Computed values

tetragonal MgCd2HgS4 [I-42m], biaxially strained by +1% in the (001) plane
functional: rev-vdW-DF2
calculated minimum direct band gap: 1.020 eV

hexagonal digallium trisulfide [P61], biaxially strained by +2% in the (0001) plane
functional: evGW@r2SCAN
calculated energy gap: 3.77 eV
measured: unstrained Ga2S3 (α): band gap 3.42 eV (77 K, transmission and reflectivity)

tetragonal AuCu5Ga2 [I4/mmm]
functional: DFT (PBEsol)
compression modulus: 152 GPa

BaCu2O2 [I41/amd], +4.5% shear strain between [100] and [001]
functional: r2SCAN meta-GGA
total energy per atom referenced to zero strain: 1.944 meV atom⁻¹
σ_shear: 0.845 GPa

NbSi [Cmcm]
functional: HSE06 hybrid DFT
DOS near E_F (about ±0.2 eV): 0.430 states/eV per atom
average Fermi velocity: 6.393 10⁵ m/s

tetragonal ZrIn2Al [I4/mmm]
functional: PET-OMat-S (machine-learned potential)
compression modulus: 84 GPa

RuCuZn [P4/nmm]
functional: PET-MAD-S 1.6 (machine-learned potential)
formation energy per atom: -0.04 eV/atom

rhombohedral caesium hexachloroantimonate [R-3], biaxially strained by -1.2% in the (0001) plane
functional: r2SCAN meta-GGA
relative change in the (0001) interplanar spacing: 0.435 %

hexagonal SrPtCu [P-6m2], using the SrPtZn cell parameters
functional: DFT (PBEsol)
(ρλ)_ab: 13.36 10⁻¹⁶ Ω m²
ρ_0λ along c: 39.90 10⁻¹⁶ Ω m²

SrInGeH [P3m1]
functional: DFT (PBEsol)
remark: doubtful
average electronic part of the relative permittivity: 17.29
static refractive index n(0) averaged over directions: 4.159

triclinic Al3GaO4 [P1], uniaxially strained by -1.2% along [001]
functional: DFT (PBEsol)
V/N: 14.8 A^3/atom

hexagonal CsLuO2 [P63/mmc]
functional: MACE-MPA-0 (machine-learned potential)
remark: without LO-TO splitting
highest phonon wavenumber at q = 0 (without LO–TO splitting): 489 cm⁻¹

rhombohedral Sr2TlInCl6 [R3]
functional: DFT (PBEsol)
harmonic average of the effective mass of holes over crystal directions: 5.153 m_0
Voigt–Reuss–Hill shear modulus: 6.02 GPa
Young's modulus (Voigt–Reuss–Hill average): 16.45 GPa
elastic stiffness coefficient c11: 34.20 GPa
elastic stiffness coefficient c12: 23.18 GPa
elastic stiffness coefficient c13: 16.67 GPa

TaNiGa [F-43m], -2% biaxial strain in the (001) plane
functional: MS-PBEl
V/N: 14.9 A^3/atom

rhombohedral B2PSb [R3m], biaxially strained by +4.5% in the (0001) plane
functional: DFT (PBEsol)
calculated energy gap: 0.49 eV

tetragonal Al2SiS [I-42d], uniaxial [100] strain of +2%, laterally clamped
functional: HSE06 hybrid DFT
calculated minimum direct band gap: 2.137 eV

YPd2Al [P63/mmc], +2.25% shear strain between [11-20] and [1-100]
functional: PET-OMAD-S (machine-learned potential)
minimum optical phonon frequency ω_min at the Γ point (imaginary modes negative): 77.43 cm⁻¹

hexagonal LuNiZn4 [P-6m2]
functional: OFR2
formation energy per atom: -0.33 eV/atom

BaAlInO4 [P63]
functional: r2SCAN meta-GGA
V/N: 16.9 A^3/atom

hexagonal Sr2Ag2PAs [P-6m2]
functional: PET-OMat-S (machine-learned potential)
formation energy per atom: -0.77 eV/atom

monoclinic TiNb3B4 [Cm]
functional: HSE06 hybrid DFT
minimum optical phonon frequency ω_min at the Γ point (imaginary modes negative): 236.2 cm⁻¹

tetragonal Hf2NbTe2 [I4/mmm]
functional: HSE06+D3(BJ)
calculated energy gap: 0.00 eV

WRu3Al2 [P4/mmm], +2% biaxial strain in the (100) plane, other dimensions held
functional: PET-OMat-S (machine-learned potential)
remark: without LO-TO splitting
highest phonon wavenumber at q = 0 (without LO–TO splitting): 330 cm⁻¹

ZrRu3B [Pm-3m]
functional: MS1
V/N: 13.8 A^3/atom

Hf4GeSn3 [P-43m]
functional: DFT (PBEsol)
remark: without LO-TO splitting
highest phonon wavenumber at q = 0 (without LO–TO splitting): 207 cm⁻¹

cubic Ge3Pb5 [P-43m]
functional: HSE06 hybrid DFT
calculated energy gap: 0.00 eV

orthorhombic ScTaB2 [Amm2]
functional: HSE06 hybrid DFT
calculated energy gap: 0.00 eV

Ga3AlP4 [P-4m2], +1.5% biaxial strain in the (001) plane
functional: BEEF-vdW
total energy per atom referenced to zero strain: 3.413 meV atom⁻¹
avg. in-plane stress (+ = tension): 1.845 GPa

Cd2OTe [I-42d]
functional: TM
formation energy per atom: -0.63 eV/atom

hcp Cd [P63/mmc]
functional: WC
DOS near E_F (about ±0.4 eV): 0.239 states/eV per atom

orthorhombic WCo [Pmma], biaxially strained by +1.5% in the (001) plane
functional: LDA+SOC
DOS near E_F (about ±0.2 eV): 0.869 states/eV per atom
average Fermi velocity: 3.555 10⁵ m/s
total energy per atom referenced to zero strain: 10.15 meV atom⁻¹
avg. in-plane stress (+ = tension): 8.417 GPa

orthorhombic LiBiTi2O6 [Pmm2]
functional: SevenNet-l3i5 (machine-learned potential)
formation energy per atom: -2.46 eV/atom